First-principles data

BaAgZnF7 in P21/c / r²SCAN / net moment 0.00 μB/atom
CoMnO3 in R-3 / r²SCAN+U / net moment 0.00 μB/atom; vs experiment: saturation moment per atom = 0.144 μB (ilmenite, extrapolated to 0 K and infinite field)